Simulation summary

Crystal & Space group & Case & lab value & Method & Result \\
\hline
cubic K$_{4}$TaSe$_{4}$F & P$\bar{4}$3m, No. 215 & - & - & r2SCAN with independent particles and HSE06's gap & ion-clamped dielectric constant within the independent-particle approximation (IPA) 3.81; Abbe number 9.9; polarization-dependent absorption edge shift 0.00 eV; α(589 nm) 0.00 per μm \\
SbTeI & C2/m & - & - & an independent-particle absorption spectrum (r2SCAN+D4, shifted to HSE06's gap) & ion-clamped dielectric constant within the independent-particle approximation (IPA) 11.31; Δn(ω→0) in the IPA 0.618; zero-frequency IPA refractive index n(0) 3.36; computed absorption onset relative to the band gap 0.49 eV \\
rhombohedral K$_{4}$ZnAs$_{2}$ & R$\bar{3}$m, No. 166 & - & - & an independent-particle absorption spectrum (r2SCAN, shifted to HSE06's gap) & ion-clamped dielectric constant within the independent-particle approximation (IPA) 5.11; polarization-dependent absorption edge shift 0.25 eV; computed absorption onset relative to the band gap 0.72 eV \\
monoclinic Al$_{3}$AsSe$_{3}$ & Cm, No. 8 & - & - & r2SCAN+rVV10 with independent particles and HSE06's gap & ion-clamped dielectric constant within the independent-particle approximation (IPA) 6.14; polarization-dependent absorption edge shift 0.70 eV; theoretical maximum solar cell efficiency for a film 500 nm thick 5.2 %; α(589 nm) 0.02 per μm \\
orthorhombic HgCd$_{2}$Br$_{6}$ & C222, No. 21 & - & - & r2SCAN+rVV10 with independent particles and HSE06's gap & ion-clamped dielectric constant within the independent-particle approximation (IPA) 3.83; Abbe number 14.9; polarization-dependent absorption edge shift 0.29 eV; theoretical maximum solar cell efficiency for a film 500 nm thick 3.3 %; α(589 nm) 0.00 per μm \\
GeTe & Pmc21 & - & GeTe (R3m): electronic permittivity 36 (295 K) & r2SCAN+rVV10 with independent particles and r2SCAN+rVV10's gap & ion-clamped dielectric constant within the independent-particle approximation (IPA) 46.82; polarization-dependent absorption edge shift 0.30 eV \\
trigonal BaGaGeH & P3m1, No. 156 & - & - & r2SCAN+rVV10 with independent particles and HSE06's gap & ion-clamped dielectric constant within the independent-particle approximation (IPA) 13.91; polarization-dependent absorption edge shift 0.57 eV; theoretical maximum solar cell efficiency for a film 30 nm thick 15.2 %; α(589 nm) 23.94 per μm \\
rhombohedral MgAl$_{2}$Te$_{4}$ & R$\bar{3}$m, No. 166 & - & - & r2SCAN+rVV10 with independent particles and HSE06's gap & ion-clamped dielectric constant within the independent-particle approximation (IPA) 7.09; theoretical maximum solar cell efficiency for a film 500 nm thick 16.0 %; α(589 nm) 1.01 per μm \\
hexagonal NaBeSb & P6$_{3}$/mmc, No. 194 & - & - & r2SCAN+rVV10 with independent particles and HSE06's gap & ion-clamped dielectric constant within the independent-particle approximation (IPA) 8.66; polarization-dependent absorption edge shift 0.00 eV; theoretical maximum solar cell efficiency for a film 500 nm thick 12.7 %; α(589 nm) 0.00 per μm \\
Cs2S2O7 & C2 & - & - & an independent-particle absorption spectrum (r2SCAN, shifted to HSE06's gap) & ion-clamped dielectric constant within the independent-particle approximation (IPA) 2.19; Abbe number 73.2; polarization-dependent absorption edge shift 0.24 eV; computed absorption onset relative to the band gap 1.28 eV \\
orthorhombic GaAlSiO$_{4}$ & Pna2$_{1}$, No. 33 & - & - & r2SCAN with independent particles and HSE06's gap & ion-clamped dielectric constant within the independent-particle approximation (IPA) 3.25; Abbe number 18.5; polarization-dependent absorption edge shift 0.09 eV; α(589 nm) 0.00 per μm \\
CsAuBr2Cl & I4/mmm & - & - & r2SCAN+rVV10 with independent particles and HSE06's gap & ion-clamped dielectric constant within the independent-particle approximation (IPA) 11.07; polarization-dependent absorption edge shift 0.88 eV; α(589 nm) 42.37 per μm \\
ZnGeO$_{3}$ ilmenite & - & gap: HSE06, wavelength: 589, thickness: 500 & - & r2SCAN with independent particles and HSE06's gap & ion-clamped dielectric constant within the independent-particle approximation (IPA) 3.67 \\
triclinic InSn$_{2}$F$_{5}$ & P$\bar{1}$, No. 2 & - & - & r2SCAN with independent particles and HSE06's gap & ion-clamped dielectric constant within the independent-particle approximation (IPA) 3.57; Abbe number 12.6; polarization-dependent absorption edge shift 0.26 eV; α(589 nm) 0.00 per μm \\
monoclinic Zn$_{3}$Te$_{4}$ & C2, No. 5 & - & - & r2SCAN+rVV10 with independent particles and r2SCAN+rVV10's gap & ion-clamped dielectric constant within the independent-particle approximation (IPA) 9.75; polarization-dependent absorption edge shift 0.10 eV \\
Na2MgSi & P63/mmc & - & - & r2SCAN with independent particles and r2SCAN's gap & ion-clamped dielectric constant within the independent-particle approximation (IPA) 14.30; polarization-dependent absorption edge shift 0.66 eV \\
Cs2PdCl4 & P4/mmm & - & - & r2SCAN+rVV10 with independent particles and HSE06's gap & ion-clamped dielectric constant within the independent-particle approximation (IPA) 2.83; Abbe number 28.2; polarization-dependent absorption edge shift 1.75 eV; theoretical maximum solar cell efficiency for a film 500 nm thick 0.1 %; α(589 nm) 0.00 per μm \\
hexagonal Mg$_{2}$ZnBN$_{3}$ & P$\bar{6}$m2, No. 187 & - & - & r2SCAN+rVV10 with independent particles and HSE06's gap & ion-clamped dielectric constant within the independent-particle approximation (IPA) 4.12; polarization-dependent absorption edge shift 2.66 eV; theoretical maximum solar cell efficiency for a film 500 nm thick 19.1 %; α(589 nm) 0.00 per μm \\
beta-PbO & Pbcm & gap: HSE06, wavelength: 589, thickness: 500 & - & r2SCAN+rVV10 with independent particles and HSE06's gap & ion-clamped dielectric constant within the independent-particle approximation (IPA) 6.03 \\
rhombohedral perovskite CsGeBr$_{3}$ & - & - & - & r2SCAN+rVV10 with independent particles and r2SCAN+rVV10's gap & ion-clamped dielectric constant within the independent-particle approximation (IPA) 5.45; polarization-dependent absorption edge shift 0.12 eV \\
Li5TiP3 & C2/m & - & - & an independent-particle absorption spectrum (r2SCAN+rVV10, shifted to HSE06's gap) & ion-clamped dielectric constant within the independent-particle approximation (IPA) 7.46; Δn(ω→0) in the IPA 0.253; zero-frequency IPA refractive index n(0) 2.73; polarization-dependent absorption edge shift 0.12 eV; computed absorption onset relative to the band gap 0.33 eV \\
MgTi5As2O16 & Cmmm & - & - & r2SCAN with independent particles and HSE06's gap & ion-clamped dielectric constant within the independent-particle approximation (IPA) 5.11; Abbe number 19.6; polarization-dependent absorption edge shift 0.19 eV; α(589 nm) 0.00 per μm \\
orthorhombic NaBa$_{3}$SiSb & Pmn2$_{1}$, No. 31 & - & - & r2SCAN+rVV10 with independent particles and G0W0's gap & ion-clamped dielectric constant within the independent-particle approximation (IPA) 11.67; polarization-dependent absorption edge shift 0.57 eV; theoretical maximum solar cell efficiency for a film 500 nm thick 20.3 %; α(1064 nm) 2.57 per μm \\
orthorhombic SnGeS$_{2}$ & Pmn2$_{1}$, No. 31 & - & - & r2SCAN with independent particles and optB86b-vdW's gap & ion-clamped dielectric constant within the independent-particle approximation (IPA) 14.30; polarization-dependent absorption edge shift 0.11 eV \\